First-principles data

crystal & space group & system & method & remark & result & expt. \\
\hline
Al2WO6 & P-31m & at 5 GPa & DFT (r2SCAN) & - & volume change -1.770 % & - \\
orthorhombic TiNbRu3Ga intermetallic & #38 & - & MACE-MPA-0 (machine-learned potential) & - & bulk modulus B0 242 GPa & - \\
rhombohedral potassium magnesium antimonide KMg4Sb3 & #166 & - & mTASK & - & CBM effective mass 0.31 mₑ & - \\
LaYO3 & P-3m1 & 2 + 2 superlattice & DFT (PBEsol) & - & κl,avg (300 K) 3.037 W m⁻¹ K⁻¹; κ_lat ⊥ c at 300 K 3.102 W m⁻¹ K⁻¹; lattice thermal conductivity in the c direction at 300 K 2.909 W m⁻¹ K⁻¹; average lattice thermal conductivity of the isotopically pure crystal at 300 K 3.038 W m⁻¹ K⁻¹ & - \\
rhombohedral Zn3La3SiGe2 & #155 & - & hybrid DFT (HSE06) & - & formation enthalpy -0.8 eV atom⁻¹ & - \\
monoclinic Zr2Pd intermetallic & #12 & - & DFT (r2SCAN) & - & formation enthalpy -0.5 eV atom⁻¹ & - \\
monoclinic Y2CaS3O & #8 & - & DD-r2SCANH & - & computed min. direct gap 4.323 eV & - \\
trigonal Ti3S2Se2Te2 & #156 & - & rVV10 & - & bulk modulus B0 36 GPa & - \\
Ti3Mo2WGe2Si & Amm2 & - & hybrid DFT (HSE06) & - & DOS near EF (about ±0.4 eV) 0.506 states/eV per atom; G_Hill 87.51 GPa; Young's modulus E in the Hill approximation 228.6 GPa; maximum zone-centre vibrational frequency of the computational cell 460.1 1/cm; enthalpy of mixing ΔH_mix from the P-62m end members Ti3Mo3Ge2Si and Ti3W3Ge2Si -1.429 meV atom⁻¹; polycrystalline Poisson's ratio ν (Hill average) 0.306 & - \\
InAgSe2 & P2/m & - & vdW-DF2 & doubtful: it includes the strain energy of another functional's geometry & formation enthalpy -0.2 eV atom⁻¹ & InAgSe2 (I-42d): formation enthalpy = -241.8 kJ/mol \\
Y2InSn & Amm2 & - & DFT (r2SCAN) & - & formation enthalpy -0.8 eV atom⁻¹ & - \\
tetragonal YRuGa5 intermetallic & #123 & - & vdW-DF3-opt2 & - & volume 18 A^3/atom & - \\
tetragonal Cd2KCsCl4Br2 & #139 & - & PET-OMat-S (machine-learned potential) & - & ΘD (elastic) 183.8 K & - \\
CsRb2MgBr5 & Immm & -0.75% biaxial strain in the (100) plane & DFT (PBEsol) & - & ε(0) 7 & - \\
Si3GeSn2 & I-4m2 & +2% biaxial strain in the (001) plane & DFT (r2SCAN) & - & energy relative to the unstrained structure 7.285 meV atom⁻¹; average in-plane stress (tensile positive) 2.310 GPa & - \\
orthorhombic lanthanum mercury sulfide LaHgS2 & #51 & with the lattice vectors of LaAuS2 & hybrid DFT (HSE06) & - & DOS near EF (about ±0.2 eV) 0.576 states/eV per atom & - \\
orthorhombic Nb2VCu intermetallic & #40 & - & hybrid DFT (HSE06) & - & computed energy gap 0.0 eV & - \\
cubic barium palladium fluoride BaPdF6 & #225 & - & evGW0@PBEsol & - & computed min. direct gap 6.831 eV & - \\
monoclinic Sc6Sb2PS3 & #12 & - & PET-OMAD-S (machine-learned potential) & - & softest optical mode frequency at q = 0 (negative if unstable) 79.20 1/cm & - \\
hexagonal tin arsenide SnAs & #194 & - & M06-SX & - & computed energy gap 0.0 eV & - \\
tetragonal calcium iridium cobalt silicide CaIrCoSi2 & #119 & - & vdW-DF2 & - & elastic modulus C33 170.6 GPa; elastic modulus C44 67.35 GPa; polycrystalline Poisson's ratio ν (Hill average) 0.236; longitudinal sound speed in the polycrystalline material 5.434 km/s; transverse elastic wave velocity in the polycrystal 3.194 km/s; ΘD (elastic) 408.6 K & - \\
hexagonal tungsten titanium molybdenum telluride W2TiMoTe8 & #187 & - & optB88-vdW & - & DOS near EF (about ±0.4 eV) 0.272 states/eV per atom & - \\
Al4As2PSb & I-4 & on the lattice of Ga4As2PSb & PET-OMAD-S+D3(BJ) (machine-learned potential) & without LO-TO splitting & top zone-centre optical mode 415 1/cm & - \\
BeTe & F-43m & +2.4% biaxial strain in the (110) plane & r2SCAN+D3(BJ) & - & energy relative to the unstrained structure 10.19 meV atom⁻¹; average in-plane stress (tensile positive) 3.219 GPa & - \\